According to r2SCAN meta-GGA, N on O's site next to Zn on Sn's site in rutile SnO2 (P42/mnm) (charge +2, C1 symmetry) has a mean distance from N to 2 O neighbours (for the defect's N) of 1.372 Å and a net spin moment of 1 μB.